First-principles data

With r²SCAN+rVV10, we obtain for the reaction B-C + H2O → B-OH + H-C of one molecule with one B-C bond in SiBCN glass (H atomic fraction 8%, model stoichiometry Si28B24N54C8H10) (at one 1.42 Å bond picked for a low transition state, with the attacked B bonded to 1 N and 1 C, and the leaving C to 1 B and 2 Si at angles of 117° and 125° to the bond, in the product) (remark: the glass is a bond-switching model; the molecule splits at another bond first; the attacked bond doesn't fully break) a distance from the attacked B to the leaving C of 1.59 Å, a distance from the attacked B to the molecule's O of 1.37 Å, a distance from the molecule's O to the transferred H of 3.35 Å and a distance from the leaving C to the transferred H of 1.10 Å.